First-principles data

## NaRh6Si4 (space group P-6m2)
r2SCAN meta-GGA results
density: 8.02 g/cm^3
energy above the convex hull of competing phases: -8 meV atom⁻¹
atomization energy per atom: 5.55 eV per atom
Fermi-level density of states: 0.33 per eV per atom